Compound & Space group & Method & Calculated width of the largest electronic gap close to EF [eV] & Calculated HOMO-LUMO energy gap ΔEHL [eV] \\
\hline
KICl2 & R-3m & HSE06 & 3.262 & 3.262 \\